Simulation summary

| crystal | case | functional | energy relative to the unstrained cell [meV/atom] | mean in-plane stress, positive in tension [GPa] |
|---|---|---|---|---|
| moissanite-6H (SiC) | +3% biaxial (11-20) strain at constant perpendicular cell length | Vashishta (force field) | 28.24 | 13.31 |